Calculated properties

| crystal | space group | theory | enthalpy of formation [eV atom⁻¹] | experiment |
|---|---|---|---|---|
| InMoN2 | P3m1, trigonal | r2SCAN | -0.3 | - |
| BeNbTe | Cmcm | r2SCAN+rVV10 | -0.4 | - |
| O8V3Zr | Pc, monoclinic | r2SCAN+U | -2.8 | - |
| B2FeW2 | Immm, orthorhombic | r2SCAN | -0.4 | - |
| Al4Ir | C2/m, monoclinic | r2SCAN | -0.6 | - |
| Au3Pd2 | C2/m, monoclinic | r2SCAN | -0.1 | - |
| PbSe2 | I4/mcm, tetragonal | r2SCAN+rVV10 | -0.4 | - |
| Bi4GePb5SnTe13 | P1, triclinic | r2SCAN | -0.3 | - |
| CaNi2Y2 | R-3m, rhombohedral | r2SCAN | -0.2 | - |
| BLiO2 | R-3c, rhombohedral | r2SCAN | -2.4 | BLiO2 (P21/c): formation enthalpy -1032.2 kJ/mol (298.15 K) |
| B6Sb | R-3m, rhombohedral | r2SCAN+rVV10 | 0.0 | - |
| LaSTe2 | Cmcm, orthorhombic | r2SCAN+rVV10 | -1.3 | - |
| CaDy14S24Sn | R3, rhombohedral | r2SCAN | -2.2 | - |
| LiNd2Se2Te8 | P-4m2, tetragonal | vdW-DF3-opt2 | -0.8 | - |
| Ir4OsPtSb6Ta3Y3 | Pmm2, orthorhombic | r2SCAN | -0.9 | - |
| La4Ni2O12TiZr | P-1, triclinic | r2SCAN+U | -3.3 | - |
| C3Se2Ta4 | P-3m1, trigonal | r2SCAN+D4 | -0.8 | - |
| HfLuN2 | P4/mmm, tetragonal | r2SCAN | -2.0 | - |
| MnO2Sr | R-3m, rhombohedral | r2SCAN+U | -2.4 | - |
| Hf3O12SiTi2 | I4_1/a, tetragonal | r2SCAN | -3.5 | - |
| Sr4TaO6 | I4/mcm | r2SCAN | -3.0 | - |
| Sc3GeSe2 | Immm | r2SCAN+rVV10 | -1.6 | - |
| ZrTiB4 | P6/mmm | r2SCAN | -1.1 | - |
| B4DyMn | Pbam, orthorhombic | r2SCAN | -0.7 | - |
| GeSbTe3 | R-3, rhombohedral | r2SCAN+rVV10 | -0.1 | - |
| CsNbO3 | P21/c | r2SCAN | -2.7 | - |
| GeAs2Te4 | R-3m | r2SCAN+rVV10 | 0.0 | - |
| F6SiTl2 | P6_3mc, hexagonal | r2SCAN+rVV10 | -2.9 | - |
| LaAlN2 | P212121 | PBEsol | -1.4 | - |
| rocksalt LuTe | Fm-3m, cubic | r2SCAN+rVV10 | -1.3 | - |
| InN2W | P-6m2, hexagonal | PBEsol | -0.4 | - |
| Cu3SbSn2 | P6_3/mmc, hexagonal | r2SCAN | 0.0 | - |